formula  system  functional  remark  σ of the initial-state Ga 1s CLS over atoms [eV]  minimum initial-state Ga 1s binding energy shift relative to the mean [eV]  highest Ga 1s binding energy shift from the atoms' average in the initial-state approximation [eV]
amorphous InGaZnO4 of low density (4.75 g/cm³)  24 Ga atoms, defect-free, quenched sample 7  DFT (r2SCAN)  not checked against measurements; a learned potential made the glass  0.29  -0.70  0.54